- WS₂, 2D form, -2% in-plane biaxial strain: DFT-PBE lowest optical phonon at the zone centre (negative if imaginary) 291.2 cm⁻¹
- InGaMgO4 (R3m): DFT-PBE lowest optical phonon at the zone centre (negative if imaginary) 97.66 cm⁻¹
- thortveitite-type Cd2As2O7 (C2/m): DFT-PBEsol (remark: doubtful) lowest optical phonon at the zone centre (negative if imaginary) -85.56 cm⁻¹
- B2 NiMn, under biaxial strain of +2% in the (001) plane: PET-OMat-S (machine-learned potential) lowest optical phonon at the zone centre (negative if imaginary) 232.9 cm⁻¹
- NbMo3N4 (C2/m): PET-OMAD-S (machine-learned potential) lowest optical phonon at the zone centre (negative if imaginary) 123.0 cm⁻¹
- GeZrO₄ (Cmmm): DFT-PBEsol lowest optical phonon at the zone centre (negative if imaginary) 122.7 cm⁻¹, mean electronic relative permittivity 4.937, long-wavelength refractive index (mean over directions) 2.222
- Pb₃SSeTe (P3m1): DFT-PBEsol lowest optical phonon at the zone centre (negative if imaginary) 42.60 cm⁻¹
- BaCaTiZrO6 (F-43m): rigid-ion Morse (force field) lowest optical phonon at the zone centre (negative if imaginary) -112.4 cm⁻¹
- L12 PdCu3 (Pm-3m): DFT-PBEsol lowest optical phonon at the zone centre (negative if imaginary) 152.6 cm⁻¹
- B8 BaO, (0001) in-plane biaxial strain of +1%, no out-of-plane cell relaxation: DFT-r2SCAN lowest optical phonon at the zone centre (negative if imaginary) 75.93 cm⁻¹, mean electronic relative permittivity 4.150, long-wavelength refractive index (mean over directions) 2.037, birefringence (extraordinary less ordinary index) 0.040 [experiment: unstrained BaO (Fm-3m): electronic permittivity 4 (298 K), refractive index 1.98 (at 589 nm, made by fusion)]
- rutile-type ZrO₂ (P4₂/mnm): DFT-PBEsol lowest optical phonon at the zone centre (negative if imaginary) 114.6 cm⁻¹, mean electronic relative permittivity 5.149, long-wavelength refractive index (mean over directions) 2.269, birefringence (extraordinary less ordinary index) 0.140 [experiment: ZrO2 (baddeleyite, P21/c): size of the birefringence 0.07 (single crystal, at 589 nm); ZrO2 (cubic, Fm-3m): refractive index 2.16; ZrO2 (tetragonal, P42/nmc): electronic permittivity 4.9 (average over directions)]
- MoSe₂, 2D form, -1% in-plane biaxial strain: revPBE lowest optical phonon at the zone centre (negative if imaginary) 154.9 cm⁻¹
- ScIn₃N₄ (P4̄3m): DFT-PBEsol lowest optical phonon at the zone centre (negative if imaginary) 114.8 cm⁻¹, birefringence (extraordinary less ordinary index) 0.000
- ZnTe, under biaxial strain of +2% in the (001) plane: DFT-PBE lowest optical phonon at the zone centre (negative if imaginary) 181.0 cm⁻¹
- wurtzite ZnO (P63mc): PET-MAD-S 1.6 (machine-learned potential) lowest optical phonon at the zone centre (negative if imaginary) 92.08 cm⁻¹
- InB₅P₆ (Cm): PET-OMat-S (machine-learned potential) lowest optical phonon at the zone centre (negative if imaginary) 61.07 cm⁻¹
- SnGeSi₄N₈ (Pm): PET-OMAD-S (machine-learned potential) lowest optical phonon at the zone centre (negative if imaginary) 103.1 cm⁻¹
- r-BN (R3m): DFT (LDA) lowest optical phonon at the zone centre (negative if imaginary) 754.3 cm⁻¹
- Cu₃Ga (Pm3̄m): DFT (LDA) lowest optical phonon at the zone centre (negative if imaginary) 161.2 cm⁻¹
- LiTaO₃ (Cmcm): DFT-PBE lowest optical phonon at the zone centre (negative if imaginary) 78.95 cm⁻¹, mean electronic relative permittivity 3.201, long-wavelength refractive index (mean over directions) 1.789 [experiment: LiTaO3 (R3c): electronic permittivity 4.497 (single crystal, in the basal plane, 300 K, polarized infrared reflectivity), refractive index 2.18 (single crystal, at 633 nm, listed as n0)]
- spinel ZnSc₂O₄: MACE-MPA-0 (machine-learned potential) lowest optical phonon at the zone centre (negative if imaginary) 109.2 cm⁻¹
- AcCl₃ (P6₃/m): DFT-r2SCAN lowest optical phonon at the zone centre (negative if imaginary) 64.15 cm⁻¹, mean electronic relative permittivity 3.202, long-wavelength refractive index (mean over directions) 1.789, birefringence (extraordinary less ordinary index) 0.065
- LaPb₂NbO₆ (P4/mmm): SevenNet-0 (machine-learned potential) lowest optical phonon at the zone centre (negative if imaginary) -348.1 cm⁻¹
- ε-FeSi (P2₁3): DFT-PBEsol lowest optical phonon at the zone centre (negative if imaginary) 214.6 cm⁻¹